| Crystal | Symmetry | System | Functional | Remark | Result |
|---|---|---|---|---|---|
| ZrCoZnIn | F-43m | neutral C interstitial, 32-atom cell | hybrid DFT (HSE06) | - | density of states within about 0.4 eV of the Fermi level 0.334 states/eV per atom; spin polarisation near the Fermi level -18.88 %; net spin moment of the cell 10.02 μB; largest spin moment on one atom 1.864 μB |
| HfZrS2Se2 | P21/m | sheet, 2 layers | HSE06+D3 | doubtful: the k-points may have missed a band edge, or a crossing of bands | electron affinity 5.01 eV |
| trigonal SnSi$_{15}$ | P3m1, trigonal | V$_{Si}^{0}$ (site 5 of 15), 64-site supercell | DFT (r2SCAN) | doubtful: the cell, or its vacuum, may be too small for this result | mean outward shift of the defect site's first shell of neighbours 0.198 Å; largest shift of a host atom 0.856 Å |
| In5AsSb4 | I-4 | (100) surface, 15.2 Å film | WC | - | ionization potential 4.24 eV |